r2SCAN run on triclinic Ag3AuSn2S4Te2 in P1 (remark: doubtful: it includes the strain energy of another functional's geometry) finished: ΔE_mix vs. Cmc21 Ag2SnS2Te and Cmc21 Au2SnS2Te = 8.968 meV/atom